Q: What does DD-RSH-CAM give for Au on Sb's site in stibnite Sb2S3 in Pnma (on the 4c site with 6 S neighbours at a mean 2.84 Å) (remark: spin-orbit coupling matters here, and is left out; less sure for a partly filled d or f shell; a charge may not be stable)?
A: The (-1/0) level relative to the valence band maximum is 0.67 eV, the (-1/0) level's depth below the conduction band minimum is 1.14 eV, the (-2/-1) level relative to the valence band maximum is 0.72 eV and the (-2/-1) level's depth below the conduction band minimum is 1.10 eV.